Q: What does r²SCAN+rVV10 give for the (0001) surface plane of intermetallic Ni<sub>3</sub>Fe (P6<sub>3</sub>/mmc) (d<sub>slab</sub> = 8.0 Å)?
A: The near-Fermi-level density of states (DOS, window half-width ≈ 0.2 eV) is 0.655 states/eV per atom, the spin polarization around the Fermi energy is -56.76 % and the maximum site-projected spin moment is 3.244 μB.

Q: What does r2SCAN meta-GGA give for the (11-20) surface plane of intermetallic CoPt<sub>3</sub> (R-3m) (d<sub>slab</sub> = 8.2 Å)?
A: The near-Fermi-level density of states (DOS, window half-width ≈ 0.2 eV) is 0.958 states/eV per atom, the spin polarization around the Fermi energy is -42.23 % and the maximum site-projected spin moment is 2.291 μB.

Q: What does r²SCAN+D3(BJ)-ATM give for Ti<sub>2</sub>PdN (titanium palladium nitride) (P6<sub>3</sub>/mmc)?
A: The near-Fermi-level density of states (DOS, window half-width ≈ 0.2 eV) is 0.755 states/eV per atom.

Task: estimate the OFR2 result for CuAl<sub>2</sub>Se<sub>4</sub> (copper aluminum selenide) (I-42m).
Answer: near-Fermi-level density of states (DOS, window half-width ≈ 0.2 eV) 0.602 states/eV per atom

Task: estimate the GAM result for Ge<sub>3</sub>Si<sub>2</sub>C (P3m1).
Answer: near-Fermi-level density of states (DOS, window half-width ≈ 0.2 eV) 0.077 states/eV per atom

Q: What does DFT (PBEsol) give for the (100) surface plane of intermetallic Au<sub>3</sub>Cu<sub>7</sub> (C2/m) (d<sub>slab</sub> = 6.6 Å)?
A: The near-Fermi-level density of states (DOS, window half-width ≈ 0.2 eV) is 0.332 states/eV per atom.

Q: What does vdW-DF-cx give for the (110) surface of Ni3AuZn2 (P4/mmm) (7.9 Å film)?
A: The near-Fermi-level density of states (DOS, window half-width ≈ 0.2 eV) is 0.525 states/eV per atom.

Task: estimate the DFT-LDA result for the (10-11) surface plane of intermetallic Nb<sub>7</sub>Rh<sub>6</sub> (R-3m) (d<sub>slab</sub> = 8.9 Å).
Answer: near-Fermi-level density of states (DOS, window half-width ≈ 0.2 eV) 1.190 states/eV per atom

Task: estimate the HSE12s result for the (110) surface of NbNi2Sn (Fm-3m) (10.8 Å film).
Answer: near-Fermi-level density of states (DOS, window half-width ≈ 0.2 eV) 0.387 states/eV per atom

Task: estimate the r2SCAN meta-GGA result for the (110) surface plane of intermetallic ScAgZnAl (F-43m) (d<sub>slab</sub> = 9.1 Å).
Answer: near-Fermi-level density of states (DOS, window half-width ≈ 0.2 eV) 0.430 states/eV per atom

Q: What does r²SCAN+SOC give for IrPdSi<sub>2</sub> (iridium palladium silicide) (Pmc2<sub>1</sub>)?
A: The near-Fermi-level density of states (DOS, window half-width ≈ 0.2 eV) is 0.190 states/eV per atom.

Q: What does r2SCAN meta-GGA give for a (100)-oriented film of BaPt<sub>4</sub>Si<sub>4</sub> (barium platinum silicide) (about 13 Å thick, orientation given in the ordered crystal's axes, with iridium in place of the outermost platinum) (remark: doubtful)?
A: The near-Fermi-level density of states (DOS, window half-width ≈ 0.2 eV) is 0.310 states/eV per atom.

Task: estimate the r2SCAN meta-GGA result for the (110) surface plane of inverse Heusler Fe<sub>2</sub>CoAl (d<sub>slab</sub> = 4.0 Å).
Answer: near-Fermi-level density of states (DOS, window half-width ≈ 0.2 eV) 0.605 states/eV per atom, spin polarization around the Fermi energy -34.97 % and maximum site-projected spin moment 2.867 μB

Task: estimate the DFT-LDA result for the (100) surface plane of intermetallic VNi<sub>3</sub> (Pmmn) (d<sub>slab</sub> = 8.1 Å).
Answer: near-Fermi-level density of states (DOS, window half-width ≈ 0.2 eV) 0.922 states/eV per atom

Task: estimate the r2SCAN meta-GGA result for PtCu3 (Pm-3m).
Answer: near-Fermi-level density of states (DOS, window half-width ≈ 0.2 eV) 0.418 states/eV per atom

Q: What does DFT (PBEsol) give for the (10-10) surface plane of intermetallic HfNiAl (P-62m) (d<sub>slab</sub> = 5.9 Å)?
A: The near-Fermi-level density of states (DOS, window half-width ≈ 0.2 eV) is 0.893 states/eV per atom.